When CdPbGe2P4 (I-4) is calculated with LDA (remark: doubtful: it includes the strain energy of another functional's geometry), the E_mix (ref. CdGeP2 and PbGeP2, both I-42d) is 81.99 meV/atom.